Computed values

LAK gives SrNi₂Sb₂ (I4/mmm) (DFT-r2SCAN optimised crystal structure) a product ρλ of resistivity and mean free path (constant mean free path, along a) of 15.6 ×10⁻¹⁶ Ω m², a product ρλ of resistivity and mean free path (constant mean free path, along c) of 12.5 ×10⁻¹⁶ Ω m² and a product ρλ of resistivity and mean free path (constant mean free path, from the conductivity's mean over directions) of 14.4 ×10⁻¹⁶ Ω m².
B2GP-PLYP-D3(BJ)//ωB97X-D3(BJ) gives the gas-phase dissociative ionization e⁻ + BF3(thf) → BF3 + THF⁺ + 2 e⁻ (thf: tetrahydrofuran) (remark: not checked against measurements) a thermochemical threshold energy at 0 K of 10.03 eV.
PBEsol ΔSCF on r²SCAN+rVV10 geometries gives a Cl atom (in Cl3Hf; bonded to Hf; Cl-Hf 2.33 Å) of the adsorbed product of the step Si-H* + HfCl4 → Si-HfCl3* + HCl on 4H-SiC(0001) slab with one H atom bonded to each top-layer Si atom (areal coverage of 1.02 per square nanometer) (remark: its lab check passed, but had no case like this; the product may have lower forms) a core-level Cl 2p3/2 binding energy (from the vacuum level of the adsorbate-free surface, calibrated to one measured line) of 204.11 eV.
r²SCAN+rVV10 gives a vacuum-separated HfO₂ (001) slab containing 12 cation planes and constructed from the non-centrosymmetric orthorhombic structure (space group Pca2_1) (polar axis along c, 2 H₂O adsorbed on each surface and 1 H⁺ transferred from the positive to the negative surface per 26 Å² cell) (remark: not checked against measurements) a mean bond length in cation layer 1 (counted from the polarization's positive face) of 2.128 Å, a mean bond length in cation layer 2 (counted from the polarization's positive face) of 2.132 Å, a mean bond length in cation layer 3 (counted from the polarization's positive face) of 2.132 Å, a mean bond length in cation layer 4 (counted from the polarization's positive face) of 2.132 Å, a mean bond length in cation layer 5 (counted from the polarization's positive face) of 2.132 Å and a mean bond length in cation layer 6 (counted from the polarization's positive face) of 2.132 Å.
DFT (LDA) predicts that Ga-substituted wurtzite Al₀.₇₅Sc₀.₂₅N (8.33% cation-site substitution) ((0001) film, equibiaxial strain -3%, one SQS realization (Al₃₂Sc₁₂Ga₄N₄₈), single polarization domain) (remark: not checked against measurements) has a piezoelectric constant e33 of 1.41 C/m², a piezoelectric constant e31 of -0.81 C/m², a piezoelectric constant e15 of -0.53 C/m² and a piezoelectric constant e31,f of a clamped film of -1.42 C/m².
RPBE + transition-state theory with r²SCAN vibrations gives paired Os and Al vacancies in OsAl (Pm3̄m) (remark: the same calculation in r2SCAN missed its lab check on diffusion in compounds; its lowest form is 2 × Os vacancy plus Os on Al's site; a lower path may exist; uses lower magnetic states in which it wasn't relaxed; an unusually large prefactor, for which the harmonic approximation is untested) a log10 of the defect's own diffusion coefficient in cm²/s at 300 °C of -24.3.
hybrid DFT (HSE06) predicts that O interstitial near the amorphous HfO₂/amorphous In₃GaZn₂O₈ interface (5.8 Å into the amorphous In3GaZn2O8 from interface 2, bonded to 1 O at charge +2, bonded to 1 Ga + 2 In + 1 Zn at charge -2) (remark: one site in one model; the defect moves or rebonds away from this site; not converged with the cell's size; this method missed its lab check) has an effective correlation energy U (charge 0) of 1.17 eV and an effective correlation energy U (charge -1) of -0.50 eV.
DFT (r2SCAN) predicts that tetragonal ZrO₂ in P42/nmc with Y at 12.5% and Ce at 6.25% of the cation sites and O vacancies at 3.12% of the O sites for charge neutrality (σ = 0, single SQS configuration, Zr₂₆Y₄Ce₂O₆₂) (remark: not checked against measurements; the tetragonal cell has distorted in this method) has a computed band gap (counting any defect levels) of 2.18 eV.
r²SCAN-D4//ωB97X-D3(BJ) gives the gas-phase dissociative ionization e⁻ + CoCp(PH3) → CoCp + PH3⁺ + 2 e⁻ (remark: not checked against measurements) a thermochemical threshold energy at 0 K of 11.57 eV.
r²SCAN+rVV10 predicts that one CH4 molecule in amorphous carbon-doped silicon oxide (SiCOH) with a methyl/Si molar ratio of two thirds (represented by Si₂₇C₁₈O₄₅H₅₄) (at the saddle point for passage through one cell's bottleneck, whose centre lies 1.98 Å from the closest atom of the undistorted glass network, closest approach 2.02 Å between H and H) (remark: the glass is a bond-switching model; one of the path's saddles is unconfirmed, so the barrier may be too low) has a harmonic wavenumber of the guest with the glass held still (highest mode) of 3180 cm-1, a harmonic wavenumber of the guest with the glass held still (2nd highest mode) of 3160 cm-1, a harmonic wavenumber of the guest with the glass held still (3rd highest mode) of 3140 cm-1, a harmonic wavenumber of the guest with the glass held still (4th highest mode) of 3030 cm-1, a harmonic wavenumber of the guest with the glass held still (5th highest mode) of 1550 cm-1 and a harmonic wavenumber of the guest with the glass held still (6th highest mode) of 1540 cm-1.
BEEF-vdW on rescaled rev-vdW-DF2 geometries predicts that substitutional Ru on one Si site 4.4 Å below the Si-terminated C54-TiSi₂(111) surface (a < b < c setting) (remark: the same calculation in rev-vdW-DF2 missed its lab check on pure metals; the clean surface is partly reconstructed) has a substitution energy (Ru taken from solid Ru, Si returned to solid Si) of 1.04 eV.
rev-vdW-DF2 gives Co/Si-terminated CoSi₂(110) with an adlayer of C atoms (in-plane cell area 1.21 nm²) (remark: not checked against measurements; the surface itself rearranges; at best metastable in rev-vdW-DF2) a mean formation energy per adsorbate (9.1 per nm², against CH4(g) and H2(g)) of 2.52 eV.
ωB97M-V//PBE0-D3(BJ) predicts that the gas-phase reaction MoCl5(NH3) → MoCl5 + NH3 (remark: this method missed its lab check) has a bond dissociation enthalpy at 298 K of 103.8 kJ/mol, a Gibbs energy of reaction at 298 K and 1 bar of 59 kJ/mol, a Gibbs energy of reaction at 500 K and 1 bar of 28 kJ/mol and a Gibbs energy of reaction at 700 K and 1 bar of -4 kJ/mol.
dielectric-dependent range-separated hybrid r²SCAN predicts that isolated platinum adatom on an unsupported 2H-WSe₂ monolayer (remark: a charge is only barely stable) has a most stable charge with Fermi level in mid gap of 0.00 e, a highest stable charge of 1 e and a lowest stable charge of -1 e.
RPBE gives tantalum cluster containing 4 atoms, supported on iridium(111) (most stable structure located, not reacted with the substrate) (remark: the same calculation in r2SCAN+rVV10 missed its lab check; rests on an intact structure that is metastable against reacting with the surface) a binding energy per atom against isolated adatoms (positive if bound) of -0.36 eV, an energy to detach one atom as an isolated adatom of -0.35 eV, an energy per atom relative to the bulk metal of 0.39 eV, a binding energy per atom against free atoms (positive if bound) of 7.09 eV and an energy to split into adsorbed clusters of 2 and 2 atoms of -0.39 eV.
PBEsol on HSE06 geometries gives Ge on Si's site next to interstitial O in β-Si3N4 (P63/m) (charge -1, spin 1/2, about C1 symmetry, nucleus: N with 2 Si at 1.71 to 1.78 Å and 1 Ge at 1.82 Å, 2.17 Å from the atom with the most spin) (remark: this charge is never the stable one; the sign means little, as η is near 1) a quadrupole coupling eQVzz/h of ¹⁴N of 1.35 MHz.
harmonic transition-state theory on r²SCAN+rVV10//rev-vdW-DF2 predicts that CH₂NCH(a) → CH₂N(a) + CH(a) at the Si-terminated WSi₂(112) surface, tetragonal polymorph (remark: the same calculation in rev-vdW-DF2 missed its lab check on barriers; the surface itself rearranges; the barrier may be too low, as DFT didn't follow the whole path) has a log10 of the backward rate constant in s⁻¹ (300 °C, per site at unit coverages) of -6.4.
B3LYP-D4/C-PCM gives the second transition state in the aqueous cleavage of the Si-H bond of Si(OSiH3)3-H (a cluster model of silicon's native oxide) by F⁻ with NH4⁺ (3 further explicit waters, etchant at 1 mol/L, its parts already together, associative path; at this point: Si-H breaks and 2 H transfers) a Si-H distance (bond to the leaving group) of 2.284 Å and a magnitude of the imaginary frequency of 1095 cm-1.
r²SCAN with semicore states predicts that an O atom (bonded to 1 In, 1 Ga and 2 Zn at 1.85 to 2.11 Å) in non-crystalline In–Ga–Zn oxide with [In]:[Ga]:[Zn] = 1:1:4 (defect-free quenched configuration #1) (remark: such values missed their lab check; a learned potential made the glass) has a quadrupole coupling C_Q of ¹⁷O of 2.24 MHz.
LAK + Boltzmann transport gives I4/mmm Pt2Si(112) with one adsorbed H atom per cell (surface area per cell: 137 Å²) (remark: the same calculation in r2SCAN missed its lab check on pure metals) a diffuseness 1 - p of electron scattering (share of drift momentum lost, 0 if specular) of 0.851, an added resistivity times thickness per surface of a thick film (averaged over current directions) of 25.51 μΩ cm nm, an added resistivity times thickness per surface of a thick film (current along [11-1]) of 22.00 μΩ cm nm, an added resistivity times thickness per surface of a thick film (current along [1-10]) of 28.99 μΩ cm nm, a diffuse-scattering cross-section per defect of 6.9 Å² and a rise in resistivity times thickness over the clean surface's, scaled to one defect per nm² of 2.08 μΩ cm nm.
DD-r²SCAN predicts that C at an interstitial site in zinc-blende SiGe (ordered alloy, total magnetic moment 1 μB for q = +1 and 0 μB for q = 0) has a transition level above valence band (+1/0) of 0.27 eV and a transition level below conduction band (+1/0) of 0.82 eV.
transition-state theory on optB88-vdW//r²SCAN+rVV10 (no better than guessing on published processes) predicts that the initial uptake of bis(ethylcyclopentadienyl)ruthenium after the inhibitor butanal (100 Pa; a layer with a one-molecule gap in each cell wherever it stays) on clean Ru(0001) compared with amorphous HfO₂ with an OH density of 6.7 nm⁻² (p_precursor = 10 Pa) (remark: r2SCAN+rVV10 missed its lab check on sticking probabilities; first steps on ideal surfaces, not a film's selectivity; one patch of a glass that a learned potential made; this approach missed its lab check on selectivity; uptake on HfO2 is rough; uptake on Ru(0001) may be too high) has a log10 of the uptake rate on Ru(0001) over that on HfO2 (350 °C) of 9.3.
DFT (r2SCAN) predicts that an O atom (bonded to 1 In and 4 Zn; 3.11 Å from the defect) at an O vacancy holding one H (charge -1; as H on metal; the missing O was bonded to 1 In and 3 Zn; nearest metals Zn at 1.5 Å, Zn at 1.7 Å, Zn at 1.8 Å, Zn at 2.6 Å and Zn at 2.9 Å) in In-Zn-O in the amorphous phase (In:Zn at. ratio 1:3) (remark: such values missed their lab check; a learned potential made the glass; metals trap two of the electrons, and in HSE06 such forms are almost never as stable as charge +1) has a quadrupole coupling C_Q of ¹⁷O of 2.10 MHz and a field-gradient asymmetry η of 0.62.
PBE0-D3(BJ)//ωB97X-D3(BJ) gives the gas-phase ion-pair formation e⁻ + AgCl → Ag⁺ + Cl⁻ + e⁻ (remark: not checked against measurements) a thermochemical threshold energy at 0 K of 7.22 eV.